DFT results

- Y2CBr2 (space group R-3m), As substituting for C, 1 in 7: HSE12 calculated largest gap near EF 1.692 eV, calculated energy of the lowest unoccupied state relative to the highest occupied state 0.000 eV
- (11-20) ZrCuGa surface (space group P-6m2, no. 187), 10.4 Å film: SCAN+rVV10 work function φ 4.41 eV
- (110) Sr2In3Bi2 surface (space group C2/m, no. 12), 9.5 Å film: optB88-vdW density of states within about 0.2 eV of the Fermi energy 0.438 states/eV per atom
- Ta6Zn7 (space group R-3m, no. 166): N12 density of states within about 0.4 eV of the Fermi energy 0.588 states/eV per atom
- BaLaPd2As2 (space group P-3m1, no. 164), neutral La vacancy (V_{La}), 24-atom cell, from the pure elements: vdW-DF-cx (remark: doubtful: it includes the strain energy of another functional's geometry) defect formation enthalpy ΔHf 5.99 eV
- ordered ZnCl1.5Br0.5 (space group Pmm2, no. 25), Sb incorporated on the Zn sublattice (Sb_{Zn}) (next to 2 Br and 2 Cl), 1 in 8: r²SCAN+D3(BJ)-ATM substitution energy E_sub 2.83 eV
- calcium titanium oxide (CaTiO3) (space group R-3, no. 148), (10-11)-oriented surface, 8.7 Å film: HSE06 calculated electronic band gap 4.89 eV [experiment: bulk CaTiO3 (Pnma): band gap 3.4 eV (ceramic, approximate)]
- Ca2Pd3Zn (space group R-3m, no. 166): LAK density of states within about 0.4 eV of the Fermi energy 0.329 states/eV per atom
- tristrontium aluminate (Sr3Al2O6) (space group I4/mmm, no. 139), (101)-oriented surface, 3.7 Å film: MACE-MPA-0 (machine-learned potential) specific surface energy 0.86 J/m^2
- Au3Cu3Ga (space group P63/m, no. 176): PBEsol V/N 14.4 Å³/atom
- Ti3Ru (space group Fm-3m), (110) surface, 8.8 Å film: HSE06 calculated electronic band gap 0.00 eV
- Hf4NbC5 (space group R-3m, no. 166): HSE06 density of states within about 0.4 eV of the Fermi energy 0.161 states/eV per atom